Compound & Symmetry & Functional & Remark & Enthalpy of formation [eV/atom] \\
\hline
Ba2PbF6 & Immm & r²SCAN+SOC & - & -3.59 \\
Hf1 N6 Ta5 & P6̄m2 & r²SCAN+SOC & - & -1.32 \\
Ag1 Ir1 Zn2 & I4̄m2 & PET-OMat-S (machine-learned potential) & - & 0.00 \\
As2 Mg1 Na2 Zn1 & P4̄m2 & DFT-HSE06 & - & -0.50 \\
Au3Zn & P4/mmm & DFT-HSE06 & - & -0.14 \\
ordered PbSe₀.₂₅Te₀.₇₅ & Cmmm & DFT-PBEsol & - & -0.41 \\
Ru1 V4 W1 & P4/mmm & DFT-HSE06 & doubtful: it includes the strain energy of another functional's geometry & -0.31 \\
Mo1 Si4 Ti1 W2 & Pm & DFT-PBEsol & - & -0.37 \\
ordered Sr₀.₇₅Ba₀.₂₅O & Pm3̄m & SevenNet-0 (machine-learned potential) & - & -2.67 \\
Nb1 O4 Y1 & C2/m & TPSS & doubtful: it includes the strain energy of another functional's geometry & -3.02 \\
SrAl2 & I41/amd & DFT-r2SCAN & - & -0.25 \\
LaRhAu2 & I4/mmm & DFT-r2SCAN & - & -0.62 \\
Ir9 Nb1 Ti2 & P3̄m1 & MS1 & doubtful: it includes the strain energy of another functional's geometry & -0.74 \\
Cu1 Hf1 Pd1 Si2 & I4̄m2 & BEEF-vdW & - & -0.53 \\
Ga1 In2 N6 Sc3 & P3m1 & DFT-r2SCAN & - & -1.05 \\
Cu1 Ta1 & P4/nmm & DFT-r2SCAN & - & 0.15 \\